We ran DFT (PBEsol) on S-site Cl (next to 2 Hf and 1 Zr) in a sheet of HfZrTiS6 (3.33% Cl substitution) and found that its E_vac − EF is 5.49 eV. When an atomically thin sheet of PbZnTe2 (#160) (1 layer thick) is calculated with r2SCAN+D3(BJ), the ΔEf is -0.25 eV/atom.